Calculations on lithium silver beryllium phosphide (Li3AgBe4P4) [I4mm, no. 107] with optB88-vdW (remark: doubtful: it includes the strain energy of another functional's geometry) yield a mixing enthalpy with respect to P4/nmm LiBeP and P4/nmm AgBeP of -0.315 meV atom⁻¹.